We ran DFT-HSE06 on the magnesium-strontium pair (Mg(Hf)–Sr(Hf)) in HfO₂ (hafnium oxide) (No. 29) (remark: the host may rearrange around Mg_Hf–Sr_Hf(-2)) and found that its metastable transition level above valence band (-1/-2) is 1.11 eV, its metastable transition level below conduction band (-1/-2) is 4.98 eV, its metastable transition level above valence band (-2/-3) is 2.24 eV and its metastable transition level below conduction band (-2/-3) is 3.84 eV.
When the carbon-hafnium pair (C(Al)–Hf(Al)) in sapphire (alumina) is calculated with DFT-HSE06 (remark: C_Al–Hf_Al(-2) has rearranged away from the named sites), the metastable transition level above valence band (-1/-2) is 5.83 eV and the metastable transition level below conduction band (-1/-2) is 2.27 eV.
When silicon at the aluminum position (Si(Al)) in AlN (aluminum nitride) is calculated with DFT-r2SCAN, the metastable transition level above valence band (0/-1) is 4.88 eV.
When the aluminum-strontium pair (Al(Zr)–Sr(Zr)) in monoclinic zirconia (No. 14) is calculated with DFT-HSE06, the metastable transition level above valence band (-2/-3) is 1.86 eV and the metastable transition level below conduction band (-2/-3) is 3.35 eV.
We ran DFT-HSE06 on the nitrogen-silicon pair (N(O)–Si(La)) in A-type lanthanum oxide and found that its metastable transition level above valence band (+4/+3) is 1.61 eV, its metastable transition level below conduction band (+4/+3) is 3.70 eV, its metastable transition level above valence band (+2/+1) is 2.41 eV, its metastable transition level below conduction band (+2/+1) is 2.90 eV, its metastable transition level above valence band (+1/0) is 1.79 eV and its metastable transition level below conduction band (+1/0) is 3.52 eV.
We ran DFT-HSE06 on the magnesium-tin pair (Mg(Si)–Sn(Si)) in quartz (silica) (No. 154) (remark: the host may rearrange around Mg_Si–Sn_Si(+2)) and found that its metastable transition level above valence band (+2/+1) is 0.38 eV and its metastable transition level below conduction band (+2/+1) is 7.40 eV.
When the aluminum-boron pair (Al(Mg)–B(Mg)) in MgO (magnesium oxide) is calculated with PBE0 (remark: Al_Mg–B_Mg(-1) has rearranged away from the named sites; Al_Mg–B_Mg can rearrange into a lower defect), the metastable transition level above valence band (0/-1) is 6.12 eV and the metastable transition level above valence band (-1/-2) is 6.74 eV.
We ran DFT-HSE06 on a vacancy of Se next to a vacancy of Se in zinc-blende ZnSe (F-43m) and found that its metastable transition level above valence band (+4/+3) is 0.70 eV, its metastable transition level below conduction band (+4/+3) is 1.72 eV, its metastable transition level above valence band (+3/+2) is 0.18 eV, its metastable transition level below conduction band (+3/+2) is 2.23 eV, its metastable transition level above valence band (+2/+1) is 1.77 eV and its metastable transition level below conduction band (+2/+1) is 0.64 eV.